Simulation summary

formula	symmetry	case	theory	remark	result
LiPoO2Br	P21/m	(001) surface, 14.4 Å film	r2SCAN meta-GGA	-	electron affinity 3.91 eV
Zr₂BiO₂	I4/mmm	-	r2SCAN meta-GGA	-	lattice constant a 3.762 Å; lattice constant c 11.51 Å; density 8.633 g/cm³; mean distance to the nearest neighbour 2.390 Å; mean distance from Bi to its 22 nearest neighbours 3.456 Å
Zr₆CuAs₂	P6̄2m	-	DFT (PBEsol)	-	lowest optical phonon at the zone centre (negative if imaginary) 114.7 cm⁻¹
Ta₄W₅Mo (110)	P4/mmm	film thickness 6.8 Å	DFT (PBEsol)	-	work function 4.82 eV
ScGa2Al3N6	P3m1	O substituting for N (site 4 of 6), 1 in 18	r2SCAN meta-GGA	-	net spin moment of the cell 0.920 μB; largest spin moment on one atom 0.103 μB
RbScIn₂Cl₆	R3	-	N12	-	computed widest gap near the Fermi level 2.716 eV; computed gap between filled and empty levels 2.716 eV
Ga₆Al₂N₇P	P3m1	-	MACE-MPA-0 (machine-learned potential)	-	formation energy -0.63 eV per atom
Zr₃Ni₄Ge₂Si₂	C2/m	neutral H at an interstitial site, 33-atom supercell, referenced to the pure elements	DFT-LDA	doubtful: it includes the strain energy of another functional's geometry	formation energy 0.13 eV
ScCoZn	P31m	neutral H at an interstitial site, 27-site supercell	PBEsol+DMFT	-	largest lasting moment of a d shell in the paramagnet 0.219 μB; largest instantaneous moment of a d shell 1.380 μB
VWMoGe₆ (100)	Fmm2	film thickness 9.3 Å	r2SCAN meta-GGA	-	work function 4.32 eV
ZrTiCu (100)	I4mm	film thickness 9.2 Å	r2SCAN-L	-	work function 3.56 eV
NbSe2Cl2	P-1	sheet, 2 layers	rev-vdW-DF2	doubtful	hole mass (harmonic mean over directions) 7.554 m_e
CrIr₅ (101̄0)	P6̄2m	film thickness 8.1 Å	r2SCAN meta-GGA	doubtful: it includes the strain energy of another functional's geometry	surface energy 3.16 J/m²
PbZnSeTe	P3m1	atomically thin sheet, layer number N = 1	SOGGA	doubtful	electron affinity 4.28 eV
Ge₈Ru₂AsP₇	P1	dopants far apart	HSE06 hybrid DFT	doubtful: the reference from which the result counts may be unsound	interaction energy of the pair (negative for attraction) 0.005 eV
Zr₄C₃O	Cmmm	-	HSE06 hybrid DFT	-	density of states within about 0.4 eV of the Fermi level 0.207 states/eV per atom
NaP2SbS6	P21	As substituting for S (site 5 of 6), 1 in 24	HSE06 hybrid DFT	-	computed gap between filled and empty levels 1.590 eV; net spin moment of the cell 1 μB; largest spin moment on one atom 0.381 μB
Ag5Al4	I4/mmm	(100) surface, 8.7 Å film	vdW-DF3-opt1	doubtful: it includes the strain energy of another functional's geometry	surface energy 1.14 J/m²
Ca₂Bi₃ (100)	C2/m	film thickness 12.0 Å	DFT (PBEsol)	-	surface energy 0.57 J/m²
LaB₂C	R3̄m	neutral antisite B on the C sublattice, 48-atom supercell, referenced to the pure elements	TM	doubtful: it includes the strain energy of another functional's geometry	formation energy 0.79 eV
CuH₆N₂Br	C2/c	Te dopant on a Br site, x_Te = 16.7%	r2SCAN+D3(BJ)	-	net spin moment of the cell 1 μB; largest spin moment on one atom 0.234 μB
Sr₄STe₂Se	Cmmm	-	DFT (PBEsol)	-	computed band gap 1.75 eV
AgCd2AlSe4	I-42m	(100) surface, 12.0 Å film	r2SCAN+D3(BJ)-ATM	-	electron affinity 4.85 eV
MnRh2Ga	Fm-3m	(110) surface, 4.2 Å film	r2SCAN meta-GGA	-	work function 4.66 eV
Bi₂Sb₆Te₉S₃	Pm	-	MACE-MPA-0 (machine-learned potential)	-	formation energy -0.17 eV per atom
Nb₂MoS₅Se	Cm	-	TASK	-	density of states within about 0.4 eV of the Fermi level 0.579 states/eV per atom
In₃Ga₂P₃Sb₂	Cm	-	r2SCAN meta-GGA	doubtful	hole mass (harmonic mean over directions) 0.092 m_e
Li₂NbVSe₄ (112̄0)	P6̄m2	film thickness 3.4 Å	SevenNet-0 (machine-learned potential)	-	surface energy 0.77 J/m²
Ba₇Tl₁₃ZnS₁₄	R3	-	r2SCAN+rVV10	-	largest spin moment on one atom 0.102 μB
La2Co5IrRh4	C2/m	-	DFT (PBEsol)	-	volume 15.4 Å³ per atom
Y3MnAl3Ge2	P-62m	(10-10) surface, 17.9 Å film	DFT (PBEsol)	not the ground state	density of states within about 0.2 eV of the Fermi level 0.612 states/eV per atom; spin polarisation near the Fermi level -51.50 %; largest spin moment on one atom 2.318 μB
Tl₂HgSnTe₄ (100)	I4̄2m	film thickness 16.8 Å	optB88-vdW	doubtful: it includes the strain energy of another functional's geometry	surface energy 0.30 J/m²